Task: estimate the DFT (r2SCAN) result for In replacing Sn in Pb8Sn2S5Se5 (space group P-1) (sublattice concentration 1/4) (remark: doubtful: the moment doesn't fit the electron count, so bands are partly filled on this k-mesh).
Answer: M_tot per cell 0.556 μB and maximum spin magnetic moment on a single atom 0.126 μB

Task: estimate the DFT (r2SCAN) result for Fe replacing W in SrWO4 (space group C2/c) (sublattice concentration 1/4).
Answer: M_tot per cell 2 μB and maximum spin magnetic moment on a single atom 1.355 μB

Task: estimate the DFT (r2SCAN) result for a neutral missing I atom (14-fold site) in InPb2I5 (space group Fmmm) (32 atoms/cell) (remark: doubtful).
Answer: M_tot per cell 0.500 μB and maximum spin magnetic moment on a single atom 0.065 μB

Q: What does DFT (r2SCAN) give for Lu substituting for La in BaLa2MnS5 (space group I4/mcm) (1 in 8) (remark: not the ground state)?
A: The M_tot per cell is 20 μB and the maximum spin magnetic moment on a single atom is 4.130 μB.

Q: What does TM give for Bi replacing Se (site 2 of 3) in α-As2Se3 (sublattice concentration 1/24)?
A: The M_tot per cell is 1 μB and the maximum spin magnetic moment on a single atom is 0.349 μB.

Q: What does DFT (r2SCAN) give for Sb replacing S in CsAuS (space group Cmcm) (sublattice concentration 1/8)?
A: The M_tot per cell is 1 μB and the maximum spin magnetic moment on a single atom is 0.293 μB.

Task: estimate the r2SCAN+rVV10 result for Mo substituting for Cu in CuSiO3 (space group Pmma) (1 in 6) (remark: not the ground state).
Answer: M_tot per cell 7 μB

Task: estimate the DFT (LDA) result for a neutral Mo-on-Ti antisite (6-fold site) in Ti2Mo2S7Te (space group P3m1) (36-atom cell) (remark: doubtful).
Answer: M_tot per cell 1.015 μB

Q: What does r2SCAN+D4 give for a neutral N antisite on the Ag site in AgCN4H4 (space group P-1) (40 atoms/cell)?
A: The M_tot per cell is 2 μB.

Task: estimate the DFT (PBEsol) result for V substituting for Ag in AgAlO2 (space group P63/mmc) (1 in 8) (remark: doubtful: the moment doesn't fit the electron count, so bands are partly filled on this k-mesh).
Answer: M_tot per cell 3.57 μB and maximum spin magnetic moment on a single atom 2.057 μB

Task: estimate the DFT (r2SCAN) result for a neutral Mg antisite on the Ga site (site 2 of 2) in Mg3Ga2GeO8 (space group Cm) (28 atoms/cell).
Answer: M_tot per cell 1 μB and maximum spin magnetic moment on a single atom 0.483 μB

Q: What does DFT (PBEsol) give for Br replacing S in CuBSSe (space group Cc) (sublattice concentration 1/10)?
A: The M_tot per cell is 1 μB and the maximum spin magnetic moment on a single atom is 0.182 μB.

Task: estimate the PBEsol+D3(BJ) result for P substituting for Se in CsNa2SbSe4 (space group I-42m) (1 in 16).
Answer: M_tot per cell 1 μB and maximum spin magnetic moment on a single atom 0.719 μB

Task: estimate the HLE16 result for a neutral missing Cl atom in La2CN3Cl (space group Cmmm) (28 atoms/cell).
Answer: M_tot per cell 0.995 μB and maximum spin magnetic moment on a single atom 0.234 μB

Task: estimate the DFT (r2SCAN) result for Pb replacing vanadium in CaV2O5 (space group P21/m) (sublattice concentration 1/8).
Answer: M_tot per cell 3 μB and maximum spin magnetic moment on a single atom 0.777 μB

Q: What does AK13 give for a neutral missing Sc atom in Sc2MnTeO8 (space group Cmmm) (24 atoms/cell)?
A: The M_tot per cell is 3 μB and the maximum spin magnetic moment on a single atom is 2.647 μB.